Calculated properties

With vdW-DF2, we obtain for HfTiZn2 (space group P4/mmm, no. 123) (remark: doubtful: it includes the strain energy of another functional's geometry) a ΔE_mix vs. P4/mmm TiZn and P4/mmm HfZn of 19.05 meV atom⁻¹.